Calculated properties

bromine replacing one molybdenum atom 4.6 Å beneath the silicon-terminated (10-11) face of hexagonal MoSi2, Br does not stay on-site when relaxed by rev-vdW-DF2 (remark: a host atom moved far off its site) → Br z-coordinate relative to the top atoms of the clean slab (positive towards vacuum) -3.63 Å, Δr(Br) relative to the lattice site 1.02 Å, Br–Si nearest-neighbour distance 2.40 Å, Br–Mo nearest-neighbour distance 2.58 Å, Bader charge on Br -0.68 e, largest host-lattice atomic displacement u_max 1.44 Å